O<sub>5</sub>PPdSr (C2/c, No. 15), neutral lithium interstitial, 32-atom supercell, referenced to the pure elements
functional: SCAN
remark: doubtful: it includes the strain energy of another functional's geometry
defect formation energy: -3.11 eV

BaScZn<sub>2</sub> (P4/mmm, No. 123)
functional: r²SCAN
energy of formation: -0.23 eV/atom

Sr4Zn (I4/mmm), neutral Zn interstitial, 25-atom cell
functional: SG4
density of states within about 0.4 eV of the Fermi level: 1.088 states/eV per atom

Br<sub>6</sub>LiNaSn<sub>2</sub> (R3, No. 146), aluminum replacing tin (site 1 of 2), site fraction 1/6
functional: optPBE-vdW
net spin moment of the cell: 1 μB
largest spin moment on one atom: 0.231 μB

(101) AgAu<sub>4</sub>Mn surface (P4/mmm, No. 123), 9.4 Å thick
functional: LDA (VWN)
remark: not the ground state
computed band gap: 0.00 eV

Al<sub>6</sub>Au<sub>2</sub>Ba<sub>2</sub>Si<sub>3</sub> (I4mm, No. 107), cadmium replacing aluminum (next to 1 Al and 4 Au), site fraction 1/12
functional: HSE06
substitution energy: 0.57 eV

CrMo<sub>2</sub>N<sub>2</sub>Ta (P4mm, No. 99), sulfur replacing nitrogen (next to 4 Cr, 1 Mo and 1 Ta), site fraction 1/8
functional: r²SCAN
density of states within about 0.4 eV of the Fermi level: 0.382 states/eV per atom
spin polarisation near the Fermi level: 16.21 %
net spin moment of the cell: 9.272 μB
largest spin moment on one atom: 2.557 μB

(100) GeMnPr surface (P4/nmm, No. 129), 4.0 Å thick
functional: N12
work function: 2.85 eV

CrB, (100) film, about 9 Å thick, with Ta for the outermost Cr
functional: r²SCAN
work function: 4.68 eV

(010) Au<sub>5</sub>GaSc<sub>6</sub> surface (Cmmm, No. 65), 21.4 Å thick
functional: r2SCAN+SOC
work function: 3.78 eV

Mo<sub>2</sub>P<sub>4</sub>TaW (P3m1, No. 156)
functional: optB88-vdW
computed band gap: 0.00 eV

CrGaPd<sub>6</sub> (P4/mmm, No. 123), platinum replacing palladium (next to 4 Cr and 8 Pd), site fraction 1/24
functional: PBEsol
density of states within about 0.4 eV of the Fermi level: 0.965 states/eV per atom
spin polarisation near the Fermi level: 40.96 %
net spin moment of the cell: 9.424 μB
largest spin moment on one atom: 2.627 μB

Pt<sub>2</sub>S<sub>2</sub>Se<sub>5</sub>TeZr<sub>2</sub> (Pm, No. 6)
functional: MS0
density of states within about 0.4 eV of the Fermi level: 0.122 states/eV per atom

MoS<sub>4</sub>Te<sub>2</sub>W<sub>2</sub> (Cm, No. 8), 2D slab, thickness of 2 layers
functional: r2SCAN+rVV10
remark: doubtful
electron affinity: 3.29 eV

Fe2Pd (Fd-3m), neutral Fe vacancy, 24-atom cell, Pd-rich
functional: PBEsol
defect formation energy: 1.15 eV

IrLa<sub>2</sub>Ni<sub>4</sub>Sb<sub>3</sub> (P-4m2, No. 115), neutral lanthanum vacancy, 30-atom supercell
functional: HSE06
density of states within about 0.4 eV of the Fermi level: 0.649 states/eV per atom